Simulation summary

At the r²SCAN+D3(BJ) level, orthorhombic PdK2Se2 [Immm, no. 71] shows an ε∞ (isotropic average) of 5.877 and an isotropically averaged refractive index n(λ → ∞) of 2.424.
According to HSE06 hybrid DFT, ScBiS [P4/nmm] has an average volume per atom of 23.4 Å³/atom.
According to HSE06 hybrid DFT, tetragonal TlCs2Cl5 [I4mm, no. 107] has an electron effective mass m* of 0.67 m₀.
At the LAK level, MgRuNiAl [F-43m] shows an E_form of -0.43 eV per atom.
According to HISS, rhombohedral GaInAs2 [R-3m, no. 166] has an average volume per atom of 25.5 Å³/atom.
At the SevenNet-l3i5 (machine-learned potential) level, tetragonal CuNa2CsO2 [I4/mmm, no. 139] shows an E_form of -1.11 eV per atom.
According to DFT (PBEsol), monoclinic Cd2ZnMgTe4 [Cm, no. 8] has a calculated Eg of 1.05 eV.
According to DFT-LDA, cubic Zn2ScLa [Fm-3m, no. 225] has a calculated Eg of 0.00 eV.